DLPNO-CCSD(T)/CBS//B3LYP-D4 plus ωB97M-V/SMD solvation with no outer waters and a literature proton hydration energy run on aqueous equilibrium [Sc(NH3)(H2O)7]³⁺ ⇌ [Sc(NH3)(OH)(H2O)4]²⁺ + 2 H2O + H⁺ (remark: the same calculation in ωB97M-V/SMD missed its lab check; the method's mean absolute error on like measurements is 4.4 log units) finished: pKa value at 25 °C = -3.3
LAK on r²SCAN geometries run on amorphous indium gallium zinc oxide with an atomic ratio of In:Ga:Zn = 2:2:1, O atom (bonded to 1 In, 1 Ga and 2 Zn; to 1 Ga and 2 Zn without the defect; 3.88 Å from the defect) at interstitial H (charge -1; as H on metal; nearest metals Zn at 1.6 Å, In at 1.9 Å, In at 3.0 Å, Zn at 3.3 Å and Zn at 3.3 Å) (remark: such values missed their lab check; a learned potential made the glass; usually not the lowest form at this charge; includes a lasting rearrangement of the glass) finished: C_Q(¹⁷O) = -2.67 MHz
r²SCAN+rVV10//rev-vdW-DF2 run on NH3 on Al-terminated θ-CuAl2(001) (remark: the same calculation in rev-vdW-DF2 missed its lab check on binding energies) finished: ΔG_ads (harmonic approximation, 200 °C, 10 Pa) = 0.12 eV, ΔG_ads (harmonic approximation, 300 °C, 10 Pa) = 0.34 eV, ΔG_ads (harmonic approximation, 400 °C, 10 Pa) = 0.56 eV
scalar-relativistic ωB97M-V run on neutral As atom interacting with a neutral I atom in vacuum, zero of energy at infinitely separated atoms, lowest electronic state obtained (remark: not checked against measurements) finished: pair interaction energy at an interatomic distance of 2.2 Å = -1.536 eV, pair interaction energy at an interatomic distance of 2.4 Å = -2.214 eV
RPBE + Boltzmann transport with electron-phonon scattering run on B2 TiFe (remark: the same calculation in r2SCAN missed its lab check) finished: intrinsic (phonon-limited) resistivity ρ at 295 K = 7.95 μΩ cm, electron mean free path at 295 K, ρλ/ρ_ph = 28.0 nm
HSE06 ΔSCF run on a-HfO2 on a-In3GaZn2O8, O atom (bonded to 1 Ga at 1.82 Å, 2 Zn at 2.04 to 2.09 Å and 1 In at 2.11 Å; 6.9 Å into the amorphous In3GaZn2O8 from the interface) in a stack (remark: atoms' shifts narrowly missed their lab check; one small model of the interface) finished: O 1s binding energy shift relative to the average inside the amorphous In3GaZn2O8 = 0.27 eV
DD-r²SCAN run on 3C-SiC in F-43m, interstitial N, in its lowest form at each charge (remark: not checked against measurements) finished: lowest eigenvalue of the elastic dipole tensor in charge state +2, with the Fermi level at the VBM (positive for lattice expansion) = 10.1 eV, elastic dipole tensor, middle principal component, q = +2, E_F at VBM, positive if the defect expands the lattice = 12.1 eV, P_max(q = +2, E_F = E_VBM), largest eigenvalue of the elastic dipole tensor (positive = expansion) = 22.2 eV
optB88-vdW//r²SCAN+rVV10 run on bare Ru(0001) slab, reaction MoO2Cl2 → MoO2Cl* + Cl* at a full inhibitor layer of 3-hexyne (bound by hexyne → C6H9* + ½ H2; 3.2 per nm²), less one molecule per cell,, 1.57 nm² surface unit cell (remark: not checked against measurements; the top may be a constrained point on the way into the layer) finished: transition-state level, with the zero of energy at the separated reactants = -0.44 eV
HSE06 ΔSCF on r²SCAN geometries run on a-In-Ga-O (cation ratio In:Ga = 1:2), In atom (neighbours O at 2.01, 2.09, 2.20, 2.23 and 2.26 Å; nearest metal Ga at 3.04 Å), defect-free, melt-quenched sample 2 (remark: not checked against measurements; a learned potential made the glass) finished: In 3d core-level shift (CLS) from the mean In binding energy in the pristine film = 0.39 eV
r²SCAN+rVV10 run on SiH3(NiPr2) on non-crystalline Al2O3 with 7.2 F per nm², non-dissociative adsorption, θ = 0.90 nm⁻² (remark: not checked against measurements; one small patch, and a learned potential made the glass; the surface is metastable, as it has a lower form; a bond of the surface opens) finished: adsorption energy (negative if bound) = -1.28 eV
scalar-relativistic r²SCAN run on an isolated pair of neutral Li and Au atoms, lowest electronic state found, relative to the separate atoms (remark: not checked against measurements) finished: pair interaction energy at an interatomic distance of 0.9 Å = 50.88 eV, pair interaction energy at an interatomic distance of 1 Å = 31.96 eV, pair interaction energy at an interatomic distance of 1.1 Å = 19.93 eV, pair interaction energy at an interatomic distance of 1.2 Å = 12.18 eV, pair interaction energy at an interatomic distance of 1.3 Å = 7.097 eV, pair interaction energy at an interatomic distance of 1.4 Å = 3.699 eV
r²SCAN-D4//ωB97X-D3(BJ) run on the gas-phase dissociation As(O)H → AsH + O (remark: not checked against measurements) finished: dissociation energy at 0 K = 4.57 eV
HSE06 (relaxed in HSE06) run on substitutional F at the O site in low-density amorphous InGaZnO4 (ρ = 4.75 g/cm³), O site originally coordinated by Ga (1.82 Å) and two In (2.07 and 2.17 Å) (remark: a learned potential made the glass; not checked against measurements; one site in one model) finished: ΔE for filling V_O with ½F2 (q = 0 → +1, E_F = E_CBM, negative if favorable) = -3.77 eV, ΔE for filling V_O with ½F2 (q = +2 → +1, E_F = E_CBM, negative if favorable) = -5.80 eV
optB88-vdW//rev-vdW-DF2 run on dissociation of adsorbed CH3CH2CH2CH2 into CH3CH2CH2CH* and H* on Si-terminated C54 TiSi2(111) (remark: the same calculation in rev-vdW-DF2 missed its lab check) finished: E_a from the adsorbed reactant = 0.92 eV
HSE06 on r²SCAN+rVV10 geometries run on unsupported (100) nanosheet comprising 8 cationic layers of m-ZrO2 (P21/c), before adsorption (remark: not checked against measurements; the k-mesh can miss a band edge) finished: χ (bulk CBM, two-surface average) = 3.28 eV
ωB97M-V//ωB97X-D3(BJ) run on gaseous Ta(NtBu)(NH2), name: amido(tert-butylimido)tantalum finished: S–T gap E_triplet − E_singlet (without ZPVE) = 0.45 eV
r²SCAN+rVV10//rev-vdW-DF2 run on splitting of chemisorbed SiBrCl into adsorbed SiCl and a bromine adatom on Si-terminated MoSi2(112) with the tetragonal structure (remark: not checked against measurements; the surface itself rearranges) finished: surface reaction energy ΔE, each adsorbate in its own cell = -0.34 eV
DFT-PBEsol run on otherwise H-terminated Si(110), band of the umbrella of SiH3 bonded to Ge (2 modes per cell) at the reacting site after the step Si2H6(g) → SiH3* + SiH3* (at two bonded surface atoms (bare Ge and bare Ge)), 1.3 nm² supercell (remark: not checked against measurements; the product may have lower forms; rough, from few k-points) finished: sum of the two in-plane components of the infrared intensity per cell = 360 km/mol
DFT-r2SCAN run on amorphous indium gallium zinc oxide with an atomic ratio of In:Ga:Zn = 3:1:1, In atom (with a share of the trapped electrons; neighbours O at 2.14, 2.15, 2.31 and 2.33 Å; nearest metal In at 3.04 Å; 2.55 Å from the defect) at interstitial H (charge -1; as a hydroxyl; nearest metals In at 2.5 Å, In at 2.6 Å, In at 2.7 Å, Zn at 2.8 Å and In at 2.8 Å) (remark: a learned potential made the glass; metals trap two of the electrons, and in HSE06 such forms are almost never as stable as charge +1; includes a lasting rearrangement of the glass) finished: number of s electrons gained within the atom's sphere on introducing the defect = 0.18
DFT-r2SCAN run on GaP (gallium monophosphide), substitutional Ni impurity at the Ga site finished: Ni–P nearest-neighbour bond length for charge -3 = 2.15 Å, Δr(Ni) from the lattice site, q = -3 = 0.02 Å
DFT-r2SCAN run on I2 stacking fault on (0001) in a random wurtzite Ga0.833Al0.167N alloy, local composition same as the bulk alloy (unsegregated) (remark: this method missed its lab check) finished: fault energy per unit area = 63.4 mJ/m²
ωB97X-D3(BJ) run on gaseous ReO3Cl⁻, doublet, anion of: chlorotrioxorhenium finished: max. bond angle O-Re-O = 116 deg
scalar-relativistic CCSD(T) run on an isolated pair of neutral Rh and Pb atoms, lowest electronic state found, classical scattering by the repulsive part of the potential, by centre-of-mass energy (remark: not checked against measurements) finished: momentum transfer cross-section σ_mt at a collision energy of 100 eV = 5.71 Å², momentum transfer cross-section σ_mt at a collision energy of 300 eV = 3.75 Å²
r²SCAN+rVV10 run on one Ni atom on free-standing monolayer 1H-MoSe2 with one Mo vacancy, where it lands (remark: this method missed its lab check) finished: distance of the atom from the monolayer mid-plane = 0.24 Å
DD-r²SCAN run on monoclinic hafnium(IV) oxide, substitutional S impurity at the O site, ground-state configuration in each charge state (remark: not checked against measurements) finished: (-1/0) defect level above the top of the valence band = 6.14 eV, dε(0/-1)/dP, referenced to the VBM = 28 meV/GPa, pressure derivative of the (0/-1) level depth below the conduction-band minimum = -20 meV/GPa
rev-vdW-DF2 run on Al(CH3)F2 adsorbed on the W (110) facet (remark: some starts fell apart, so it may be short-lived) finished: ΔE_ZPE upon adsorption = 0.01 eV, adsorbate net charge from Bader charge analysis = -0.19 e, ΔWF on adsorption, 1.14 nm² per adsorbate = -0.06 eV, highest-frequency harmonic mode of the adsorbate = 3027 cm⁻¹
RPBE//r²SCAN+rVV10 run on α-cristobalite SiO2(101) with 4.9 single silanols per nm², etch step (*O)3Sn(OH) + HF(g) → (*O)3SnF + H2O(g) (HF replacing OH; Sn in place of the reacting Si atom), 1.63 nm² cell (remark: r2SCAN+rVV10 missed its lab check on barriers; a higher saddle may lie on the way; the saddle covers only a later part of the step; the saddle covers only part of the step) finished: reverse barrier height measured from the adsorbed product state = 0.22 eV
HSE06 ΔSCF on r²SCAN geometries run on C-type yttrium sesquioxide, substitutional Si impurity at the Y site, charge -1, on the Y site with 6 O at 2.25 to 2.33 Å, atom: Si with 3 O at 1.70 to 1.71 Å and 3 Y at 2.90 to 3.01 Å, part of the defect (remark: such values missed their lab check; the frozen core may make Si's shifts 10 to 20% too large) finished: Si 2p core-level binding energy shift relative to substitutional Si on the Y site in charge state +1 = -1.86 eV
DFT (LDA) run on rutile cell of 12 TiO2 formula units with 2 Ti replaced with La and 1 O atom removed, lowest-energy configuration found, relaxed to zero stress, space group P1, parent rutile axes with a ≤ b (remark: not checked against measurements; the rutile cell is probably only metastable; the rutile cell is partly reconstructed; the rutile cell can't hold a distortion that may lower it) finished: lattice constant a = 4.438 Å, b = 4.670 Å, c lattice parameter = 3.189 Å, volume per formula unit = 32.87 Å³, largest absolute difference between a cell angle and 90° = 4.9 deg
harmonic transition-state theory on rev-vdW-DF2 run on dissociation of cyclo[C(CH3)CH2CH2CH2CH]* into cyclo[C(CH3)CH2CH2CHCH]* and H* on the Si-terminated PtSi(011) surface (axes b < a < c) (remark: this method missed its lab check on barriers; the saddle is mainly another motion than the bond's breaking) finished: lg(k_fwd/s⁻¹) at 200 °C = 1.8, lg(k_fwd/s⁻¹) at 300 °C = 4.0, lg(k_fwd/s⁻¹) at 400 °C = 5.4, 300 °C reverse rate constant per site at unit coverages, log10(k/s⁻¹) = 2.5, log10 of the reactive sticking coefficient at 300 °C = -0.1
transition-state theory on ωB97M-V//r²SCAN+rVV10 run on H-terminated Ge(001)-(2×1), reaction H* + H* → H2(g) (recombinative desorption; both atoms leave one Ge atom) with both atoms from the first of two neighbouring top atoms that aren't dimerised (GeH-H and GeH-H), surface cell area 2.56 nm² (remark: r2SCAN+rVV10 missed its lab check on barriers) finished: log10 k (k in s⁻¹) at 300 °C = -1.8, log10 k (k in s⁻¹) at 400 °C = 0.5, log10 k (k in s⁻¹) at 500 °C = 2.2
rev-vdW-DF2 run on MoCl4 adsorbed on Mo(110) with an H precoverage of 10.7 nm⁻², 1.12 nm² surface supercell (remark: this method missed its lab check on clean surfaces; it may split as it lands) finished: adsorption energy E_ads (negative = bound) = -4.44 eV